DFT results

- Sc2SeS2 in Immm: strained cells' stresses (r²SCAN+rVV10) longitudinal modulus, as AMSET was given it 114 GPa
- Ba2ZnGe2O7 in P-421m: strained cells' stresses (r²SCAN) longitudinal modulus, as AMSET was given it 132 GPa
- ordered Mg0.75Hg0.25Te in I-42m, temperature: 900, bands: hse06, carriers: holes, doping: 19: strained cells' stresses (r²SCAN+rVV10) longitudinal modulus, as AMSET was given it 57 GPa
- ordered MoTe0.5Se1.5 in P3m1: strained cells' stresses (r²SCAN+rVV10) longitudinal modulus, as AMSET was given it 93 GPa
- CsLa2CuSe4 in Cmcm: strained cells' stresses (r²SCAN) longitudinal modulus, as AMSET was given it 73 GPa
- Lu3CuGeSe7 in P63: strained cells' stresses (r²SCAN+rVV10) longitudinal modulus, as AMSET was given it 101 GPa
- Sc2SnTe4 in Pnma, temperature: 300, bands: hse06, carriers: holes, doping: 19: strained cells' stresses (r²SCAN+rVV10) longitudinal modulus, as AMSET was given it 73 GPa
- wurtzite-stannite Cu2MgSiSe4: strained cells' stresses (r²SCAN) longitudinal modulus, as AMSET was given it 99 GPa
- CuCdAlS3 in Cm: strained cells' stresses (r²SCAN) longitudinal modulus, as AMSET was given it 113 GPa
- ScIn3S6 in R3: strained cells' stresses (r²SCAN+rVV10) longitudinal modulus, as AMSET was given it 127 GPa
- Y3GaS6 in Cmc21: strained cells' stresses (r²SCAN+rVV10) longitudinal modulus, as AMSET was given it 117 GPa
- La3InTe6 in Cmc21: strained cells' stresses (r²SCAN+rVV10) longitudinal modulus, as AMSET was given it 63 GPa
- Ag2In2Te3S in C2: strained cells' stresses (r²SCAN+rVV10) longitudinal modulus, as AMSET was given it 63 GPa
- In5P3S3 in Pmm2: strained cells' stresses (r²SCAN) longitudinal modulus, as AMSET was given it 65 GPa
- Hg2WO4 (mercurous tungstate) in C2/c, temperature: 900, bands: hse06, carriers: holes, doping: 19: strained cells' stresses (r²SCAN+U) longitudinal modulus, as AMSET was given it 91 GPa
- La3AlS6 in Cmc21: strained cells' stresses (r²SCAN) longitudinal modulus, as AMSET was given it 95 GPa
- ZnIn2SnP4 in I-4, temperature: 600, carriers: electrons, doping: 19: strained cells' stresses (r²SCAN+rVV10) longitudinal modulus, as AMSET was given it 124 GPa
- chalcopyrite copper gallium telluride: strained cells' stresses (r²SCAN+rVV10) longitudinal modulus, as AMSET was given it 94 GPa
- BiSb3Te6 in R3m: strained cells' stresses (r²SCAN+rVV10) longitudinal modulus, as AMSET was given it 57 GPa
- AgCdGaTe3 in Cc, temperature: 300, bands: hse06, carriers: electrons, doping: 19: strained cells' stresses (r²SCAN+rVV10) longitudinal modulus, as AMSET was given it 67 GPa
- zircon-type yttrium orthovanadate, temperature: 900, bands: hse06, carriers: electrons, doping: 19: strained cells' stresses (r²SCAN) longitudinal modulus, as AMSET was given it 210 GPa
- beta-gallium(II) sulfide in P63/mmc: strained cells' stresses (r²SCAN+rVV10) longitudinal modulus, as AMSET was given it 67 GPa
- chalcopyrite zinc tin phosphide in I-42d: strained cells' stresses (r²SCAN) longitudinal modulus, as AMSET was given it 129 GPa
- CaBeSi2As4 in I-4: strained cells' stresses (r²SCAN) longitudinal modulus, as AMSET was given it 82 GPa
- cristobalite-like GeSe2 in I-42d: strained cells' stresses (r²SCAN+rVV10) longitudinal modulus, as AMSET was given it 42 GPa
- Ca3(BO3)P in P63/mmc: strained cells' stresses (r²SCAN+rVV10) longitudinal modulus, as AMSET was given it 141 GPa
- PbSnS2 in P21/m, temperature: 600, bands: hse06, carriers: holes, doping: 19: strained cells' stresses (r²SCAN+rVV10) longitudinal modulus, as AMSET was given it 61 GPa
- SrB2O4 in Pbcn: strained cells' stresses (r²SCAN) longitudinal modulus, as AMSET was given it 128 GPa
- ordered Ba0.75Sr0.25MoO4 in P1: strained cells' stresses (r²SCAN+U) longitudinal modulus, as AMSET was given it 102 GPa
- LiVO3 (lithium metavanadate) in R-3: strained cells' stresses (r²SCAN) longitudinal modulus, as AMSET was given it 175 GPa
- ordered MgGe0.5Si0.5N2 in Pc, temperature: 600, bands: hse06, carriers: electrons, doping: 19: strained cells' stresses (r²SCAN) longitudinal modulus, as AMSET was given it 314 GPa
- Al2TeS2 in I41md: strained cells' stresses (r²SCAN+rVV10) longitudinal modulus, as AMSET was given it 65 GPa